Calculated properties

- HfZrC2 (R-3m): MACE-MPA-0 (machine-learned potential) energy of formation -1.0 eV/atom